freestanding HfO₂ membrane with (111) faces and 5 cation layers, derived from the monoclinic P21/c polymorph, H₂O coverage of 6 per 49 Å² on each side by r2SCAN+rVV10 (remark: not checked against measurements) -> tensile surface stress along the 7.26 Å in-plane lattice vector (compression negative) -0.17 N/m, in-plane surface stress normal to the 7.26 Å lattice vector (positive = tensile) -1.47 N/m, absolute off-diagonal component of the surface stress tensor, with one axis along the 7.26 Å cell edge 1.05 N/m